Simulation summary

zb-Al0.75Sc0.25N:La with La on 2.08% of cation sites, fully relaxed, single Al35Sc12LaN48 SQS
functional: HSE06 on r2SCAN+rVV10 geometries
remark: this method missed its lab check
calculated band gap (counting any defect levels): 3.7 eV

amorphous InGaZnO4 of low density (4.75 g/cm³), O atom (bonded to 2 In and 1 Ga; 2.64 Å from the defect) at interstitial H (charge -1; as H on metal; nearest metals Zn at 1.7 Å, In at 2.1 Å, Zn at 2.9 Å, In at 2.9 Å and Ga at 3.3 Å)
functional: HSE06 on r2SCAN geometries
remark: such values missed their lab check; a learned potential made the glass; usually not the lowest form at this charge
quadrupole coupling C_Q of ¹⁷O: 5.41 MHz

interstitial O2 molecule in amorphous In-Ga-Zn oxide (In:Ga:Zn = 10:1:1), charge 0, as a triplet O2 molecule, with O bonded to In at 2.64 Å, and O bonded to no metal
functional: r2SCAN
remark: a learned potential made the glass
O-O bond length: 1.208 Å
highest harmonic wavenumber of the defect's atoms, with the host held: 1545 cm-1
mean Bader charge of that O: -0.07 e

4H-SiC, B–vacancy defect pair (B(C)–V(C)), 4H polytype, charge +1, on the C site with 4 Si at 1.89 Å, atom: Si with 2 C at 1.85 to 1.86 Å and 1 B at 1.87 Å, 1.9 Å from the defect
functional: PBEsol ΔSCF on r2SCAN geometries
remark: such values missed their lab check; the frozen core may make Si's shifts 10 to 20% too large
core-level Si 2p binding-energy shift (relative to the same site in the perfect crystal): -0.10 eV
core-level Si 2p binding-energy shift (relative to the mean over Si's sites in the perfect crystal): -0.08 eV

the reaction Al(CH3)3* → Al(CH3)2* + CH3* on Al/Ni-terminated NiAl(110) precovered with 3.7 (Cp) per nm², 1.64 nm² cell
functional: optB88-vdW//rev-vdW-DF2
remark: the same calculation in rev-vdW-DF2 missed its lab check on clean surfaces' barriers; the barrier may be too high, as the path starts above the reactants' lowest state; the saddle has no imaginary mode on a rigid slab; the saddle is mainly another motion than the bond's breaking
energy of the transition state relative to the gas-phase reactant: 0.37 eV

the reaction cyclo[CH(CH(CH3)2)CH2CH2CH(CH3)CH2CH2]* → cyclo[C(CH(CH3)2)CH2CH2CH(CH3)CH2CH2]* + H* on Ru(10-15)
functional: rev-vdW-DF2
remark: this method missed its lab check
activation barrier from the adsorbed reactant: 0.69 eV
energy of the transition state relative to the gas-phase reactant: -0.62 eV

the gas-phase dissociative ionization e⁻ + SnMe3(OH) → SnMe3⁺ + OH + 2 e⁻
functional: B2GP-PLYP-D3(BJ)//ωB97X-D3(BJ)
remark: not checked against measurements
thermochemical threshold energy at 0 K: 10.36 eV

Si, Ge in an interstitial position, charge +1, spin 1/2, about C3v symmetry, nucleus: Si with 4 Si at 2.35 to 2.36 Å, 4.51 Å from the atom with the most spin, mean of 3 alike
functional: r2SCAN on HSE06 geometries
remark: this charge is never the stable one; probably depends on the cell's size
net spin on the atom (in its Voronoi cell): 0.019 electrons

clean (110) surface of RuAl, Ga atom (in CH3Ga; bonded to C, and to 2 Ru of the surface) of reacted GaMe3 (split into CH3Ga (on Ru), CH3 (on Ru) and CH3 (on Al and Ru)), adsorbate coverage of 1.00 per nm²
functional: r2SCAN ΔSCF on r2SCAN+rVV10 geometries
remark: its lab check passed, but had no case like this; its calibration, in a metal, may not carry over; other products may be lower
core-level Ga 2p3/2 binding energy (from the Fermi level, calibrated to one measured line): 1116.14 eV

SiO2/Si3N4, O vacancy (charge 0; 0.4 Å into the amorphous Si3N4 from the interface; nearest its centre are Si at 1.3 Å, Si at 1.4 Å and O at 2.3 Å) in a stack
functional: PBEsol on HSE06 geometries
remark: atoms' shifts narrowly missed their lab check; one small model of the interface
initial-state N 1s binding-energy shift caused by the defect (one atom 2.7 Å from the defect's centre, the lower in value of 2 sorts there): 0.00 eV
initial-state N 1s binding-energy shift caused by the defect (one atom 2.7 Å from the defect's centre, the higher in value of 2 sorts there): 0.13 eV
initial-state N 1s binding-energy shift caused by the defect (one atom 2.9 Å from the defect's centre): 0.04 eV
initial-state O 1s binding-energy shift caused by the defect (one atom 3.0 Å from the defect's centre): 0.07 eV
initial-state N 1s binding-energy shift caused by the defect (one atom 3.0 Å from the defect's centre): 0.06 eV
initial-state Si 2p binding-energy shift caused by the defect (one atom 3.2 Å from the defect's centre, the lower in value of 2 sorts there): -0.06 eV

reaction Sc(N(CH3)2)2* → Sc(CH3NCH2)(N(CH3)2)* + H* on Al/Sc-terminated Al3Sc(111)
functional: harmonic transition-state theory on optB88-vdW//rev-vdW-DF2
remark: the same calculation in rev-vdW-DF2 missed its lab check on barriers
log10 of the forward rate constant in s⁻¹ (200 °C): 5.4
log10 of the forward rate constant in s⁻¹ (300 °C): 6.7
log10 of the forward rate constant in s⁻¹ (400 °C): 7.7
log10 of the backward rate constant in s⁻¹ (300 °C, per site at unit coverages): 5.6

SiF3⁻ formation through loss of neutral OCH2CF3 in DEA to gaseous SiF3(OCH2CF3)
functional: PBE0-D3(BJ)//ωB97X-D3(BJ)
remark: not checked against measurements
thermochemical threshold energy at 0 K: 2.79 eV